[HSE06 ΔSCF on r2SCAN+rVV10 geometries] hydroxyl-covered monoclinic ZrO₂(1̄11) with a bridging OH density of 4.5 × 10¹⁴ cm⁻², surface Zr atom (bonded to 6 O, and to S of the adsorbate; 1.6 Å below the adsorbate-free surface's top heavy atom) beside intact adsorbed HexSH, surface coverage 0.75 nm⁻² (remark: its lab check passed, but had no case like this; its calibration, in a metal, may not carry over; at best metastable, as a reacted form is lower; less sure for a transition metal in a compound): BE(Zr 3d5/2) relative to E_vac of the surface prior to adsorption (single-line experimental calibration) = 185.83 eV